First-principles data

Within r²SCAN, bixbyite In2O3 is found to have a highest phonon frequency of 623 cm-1, a mean phonon frequency of 328 cm-1, a Debye temperature of the mean phonon frequency of 629 K, a widest phonon gap of 30 cm-1, a zero point energy of 60.9 meV/atom and an isochoric specific heat at 298 K of 0.357 J/(g K).
BiScTeO6 (space group P-31c) was studied in r²SCAN, where its highest phonon frequency equals 713 cm-1, its highest longitudinal phonon frequency at gamma equals 713 cm-1, its mean phonon frequency equals 355 cm-1, its Debye temperature of the mean phonon frequency equals 681 K, its widest phonon gap equals 9 cm-1 and its zero point energy equals 66.0 meV/atom.
Ba2Bi2O5 (space group P4/mmm) was studied in r²SCAN (remark: has imaginary modes; may be too low, without LO-TO splitting), where its highest phonon frequency equals 651 cm-1.
Within r²SCAN, Li4Al3Ge3O12Cl (space group P-43n) is found to have a highest phonon frequency of 912 cm-1, a mean phonon frequency of 427 cm-1, a Debye temperature of the mean phonon frequency of 819 K, a widest phonon gap of 64 cm-1, a zero point energy of 79.4 meV/atom and an isochoric specific heat at 298 K of 0.723 J/(g K).
ErFeO3 orthoferrite was studied in r2SCAN+U, where its highest phonon frequency equals 656 cm-1, its mean phonon frequency equals 333 cm-1, its Debye temperature of the mean phonon frequency equals 639 K, its widest phonon gap equals 22 cm-1, its zero point energy equals 61.9 meV/atom and its isochoric specific heat at 298 K equals 0.363 J/(g K).
Ge8Te7Se (space group R3m) was studied in r2SCAN+rVV10, where its highest phonon frequency equals 192 cm-1, its mean phonon frequency equals 107 cm-1, its Debye temperature of the mean phonon frequency equals 206 K, its widest phonon gap equals 0 cm-1, its zero point energy equals 19.9 meV/atom and its isochoric specific heat at 298 K equals 0.250 J/(g K).
Li8N2Se (space group I41md) was studied in r²SCAN, where its highest phonon frequency equals 720 cm-1, its highest longitudinal phonon frequency at gamma equals 713 cm-1, its mean phonon frequency equals 370 cm-1, its Debye temperature of the mean phonon frequency equals 709 K, its widest phonon gap equals 32 cm-1 and its zero point energy equals 68.7 meV/atom.
Within r²SCAN, NbSb2 (space group C2/m) (remark: may be too low, without LO-TO splitting) is found to have a highest phonon frequency of 245 cm-1.